DFT results

Within DFT (r2SCAN), Ta5Ru4Rh in P4/mmm is found to have a DOS(E_F) (with SOC) of 0.77 per eV per atom and a cohesive energy with SOC of 7.10 eV atom⁻¹.
Within DFT (r2SCAN), MnPt3Sb8 in R-3 is found to have a DOS(E_F) (with SOC) of 0.16 per eV per atom.
K4CuPu3O12 in Im-3m was studied in DFT (r2SCAN), where its DOS(E_F) (with SOC) equals 0.21 per eV per atom.
Hf3CSb in Cmcm was studied in DFT (r2SCAN), where its DOS(E_F) (with SOC) equals 0.41 per eV per atom.
Y2IrZn in P2_1/m was studied in DFT (r2SCAN), where its DOS(E_F) (with SOC) equals 0.74 per eV per atom and its cohesive energy with SOC equals 4.69 eV atom⁻¹.
Hf4GaAsN2 in P-6m2 was studied in DFT (r2SCAN), where its DOS(E_F) (with SOC) equals 0.33 per eV per atom.
Within DFT (r2SCAN), Ca2Pt2Cu in C2/c is found to have a DOS(E_F) (with SOC) of 0.35 per eV per atom and a cohesive energy with SOC of 4.44 eV atom⁻¹.
Ba2CuPtO6 in P-3m1 was studied in DFT (r2SCAN), where its DOS(E_F) (with SOC) equals 0.42 per eV per atom.